{"compound": "fcc Ar", "space_group": "Fm-3m", "system": "-0.8% biaxial strain in the (111) plane", "method": "r2SCAN+D3(BJ)", "electron band mass [m0]": 0.56, "experiment": "unstrained Ar (solid, Fm-3m): electron mass 0.5 m_e (from Wannier series of Xe impurity, impurity exciton spectra)"}
{"compound": "α-SnS", "space_group": "Pnma, No. 62", "method": "LAK", "electron band mass [m0]": 0.30, "experiment": "electron mass 0.45 m_e (density-of-states, approximate)"}
{"compound": "K5CuBi2", "space_group": "R-3m", "method": "DFT-PBEsol", "electron band mass [m0]": 0.13}
{"compound": "TiCl2", "space_group": "Fmm2", "method": "rVV10", "remark": "doubtful", "electron band mass [m0]": 1.19}
{"compound": "SrCu6F8", "space_group": "R-3", "system": "+0.75% biaxial strain in the (0001) plane", "method": "DFT-PBEsol", "electron band mass [m0]": 1.07}
{"compound": "MgGa2SnN4", "space_group": "Pmm2, No. 25", "method": "DFT (LDA)", "electron band mass [m0]": 0.12}
{"compound": "In2CrO6", "space_group": "I-42m, No. 121", "method": "mTASK", "electron band mass [m0]": 1.52}
{"compound": "In3GaSe3S", "space_group": "Cm", "system": "-2% biaxial strain in the (100) plane", "method": "r2SCAN+D3(BJ)", "electron band mass [m0]": 0.17}
{"compound": "Al3BAs4", "space_group": "R3m, No. 160", "method": "DFT-PBEsol", "electron band mass [m0]": 0.10}
{"compound": "CsCdAlP2", "space_group": "C2/m", "method": "WC", "electron band mass [m0]": 0.19}
{"compound": "RbAlP", "space_group": "C2/m", "system": "-0.8% uniaxial strain along [010]", "method": "DFT-r2SCAN", "electron band mass [m0]": 0.48}
{"compound": "HfZrO4", "space_group": "P-4m2, No. 115", "method": "DFT-r2SCAN", "electron band mass [m0]": 0.90}